Simulation summary

| Compound | System | Theory | Remark | Result |
|---|---|---|---|---|
| gaseous ZrH2Cl2 | name: dichlorodihydridozirconium | binary-encounter-Bethe (BEB) theory on G0W0 levels//ωB97X-D3(BJ) | not checked against measurements | total electron-impact ionization cross section at the peak 12.1 Å²; electron energy at the ionization cross section maximum 68 eV |
| gaseous BMe2Cl | name: chlorodimethylborane | binary-encounter-Bethe (BEB) theory on Hartree-Fock orbitals with an ωB97M-V threshold | this method missed its lab check | total electron-impact ionization cross section at the peak 10.7 Å² |
| gaseous In(NH2) | name: amidoindium | binary-encounter-Bethe (BEB) theory on Hartree-Fock orbitals with an ωB97M-V threshold | this method missed its lab check | total electron-impact ionization cross section at the peak 7.46 Å² |
| gaseous PHEt | name: ethylhydridophosphorus | binary-encounter-Bethe (BEB) theory on G0W0 levels//ωB97X-D3(BJ) | this method missed its lab check | total electron-impact ionization cross section at the peak 10.4 Å² |
| gaseous Se(NEt2)(OH) | name: (diethylamido)(hydroxo)selenium | binary-encounter-Bethe (BEB) theory on Hartree-Fock orbitals with an ωB97M-V threshold | this method missed its lab check | total electron-impact ionization cross section at the peak 18.1 Å² |
| gaseous ZrCl3(OPh) | name: trichloro(phenoxo)zirconium | binary-encounter-Bethe (BEB) theory on G0W0 levels//ωB97X-D3(BJ) | not checked against measurements | total electron-impact ionization cross section at the peak 29.1 Å²; electron energy at the ionization cross section maximum 73 eV |
| gaseous GaH3(CO) | name: carbonyltrihydridogallium | binary-encounter-Bethe (BEB) theory on Hartree-Fock orbitals with an ωB97M-V threshold | this method missed its lab check | total electron-impact ionization cross section at the peak 6.86 Å² |
| gaseous IrH2F | name: fluorodihydridoiridium | binary-encounter-Bethe (BEB) theory on G0W0 levels//ωB97X-D3(BJ) | not checked against measurements | total electron-impact ionization cross section at the peak 8.82 Å²; electron energy at the ionization cross section maximum 80 eV |
| gaseous Sb(NH2) | name: amidoantimony | binary-encounter-Bethe (BEB) theory on G0W0 levels//ωB97X-D3(BJ) | this method missed its lab check; a ground state's spin is unsure | total electron-impact ionization cross section at the peak 8.12 Å² |
| gaseous TeH(OtBu) | name: (tert-butoxo)hydridotellurium | binary-encounter-Bethe (BEB) theory on G0W0 levels//ωB97X-D3(BJ) | this method missed its lab check | total electron-impact ionization cross section at the peak 19.1 Å² |
| gaseous GeBr2I | name: dibromoiodogermyl radical | binary-encounter-Bethe (BEB) theory on Hartree-Fock orbitals with an ωB97M-V threshold | this method missed its lab check | total electron-impact ionization cross section at the peak 15.9 Å² |
| gaseous MgMe2 | name: dimethylmagnesium | binary-encounter-Bethe (BEB) theory on Hartree-Fock orbitals with an ωB97M-V threshold | this method missed its lab check | total electron-impact ionization cross section at the peak 9.54 Å² |
| gaseous WCl5(NHMe2) | name: pentachloro(dimethylamine)tungsten | binary-encounter-Bethe (BEB) theory on G0W0 levels//ωB97X-D3(BJ) | not checked against measurements | total electron-impact ionization cross section at the peak 31.4 Å²; electron energy at the ionization cross section maximum 70 eV |
| gaseous Si(vinyl)F | name: fluoro(vinyl)silicon | binary-encounter-Bethe (BEB) theory on G0W0 levels//ωB97X-D3(BJ) | this method missed its lab check | total electron-impact ionization cross section at the peak 9.35 Å² |
| gaseous Zr(NH2) | name: amidozirconium | binary-encounter-Bethe (BEB) theory on G0W0 levels//ωB97X-D3(BJ) | not checked against measurements; a ground state's spin is unsure | total electron-impact ionization cross section at the peak 10.4 Å²; electron energy at the ionization cross section maximum 51 eV |
| gaseous GeH2(tBu) | name: (tert-butyl)dihydridogermanium | binary-encounter-Bethe (BEB) theory on G0W0 levels//ωB97X-D3(BJ) | this method missed its lab check | total electron-impact ionization cross section at the peak 16.5 Å² |
| gaseous Ru(acac)(CO)2 | name: (acetylacetonato)dicarbonylruthenium | binary-encounter-Bethe (BEB) theory on G0W0 levels//ωB97X-D3(BJ) | not checked against measurements | total electron-impact ionization cross section at the peak 28.0 Å²; electron energy at the ionization cross section maximum 82 eV |
| gaseous CdMe | name: methylcadmium | binary-encounter-Bethe (BEB) theory on G0W0 levels//ωB97X-D3(BJ) | this method missed its lab check | total electron-impact ionization cross section at the peak 8.60 Å² |
| gaseous P(SiH3)3 | name: tris(silyl)phosphine | binary-encounter-Bethe (BEB) theory on Hartree-Fock orbitals with an ωB97M-V threshold | this method missed its lab check | total electron-impact ionization cross section at the peak 16.5 Å² |
| gaseous Zr(MeCp) | name: (methylcyclopentadienyl)zirconium | binary-encounter-Bethe (BEB) theory on G0W0 levels//ωB97X-D3(BJ) | not checked against measurements; a ground state's spin is unsure | total electron-impact ionization cross section at the peak 23.5 Å²; electron energy at the ionization cross section maximum 62 eV |
| gaseous Ni(OH)(dmap) | name: (1-dimethylamino-2-propoxo)(hydroxo)nickel | binary-encounter-Bethe (BEB) theory on G0W0 levels//ωB97X-D3(BJ) | not checked against measurements | total electron-impact ionization cross section at the peak 23.5 Å²; electron energy at the ionization cross section maximum 88 eV |
| gaseous GeCl3(NMe2) | name: trichloro(dimethylamino)germane | binary-encounter-Bethe (BEB) theory on G0W0 levels//ωB97X-D3(BJ) | this method missed its lab check | total electron-impact ionization cross section at the peak 21.2 Å² |
| gaseous GeOI | name: iodooxogermanium | binary-encounter-Bethe (BEB) theory on Hartree-Fock orbitals with an ωB97M-V threshold | this method missed its lab check; its ionization threshold is unsure | total electron-impact ionization cross section at the peak 9.30 Å² |
| gaseous SiH3(dmp) | name: (3-dimethylaminopropyl)silane | binary-encounter-Bethe (BEB) theory on Hartree-Fock orbitals with an ωB97M-V threshold | this method missed its lab check | total electron-impact ionization cross section at the peak 19.7 Å² |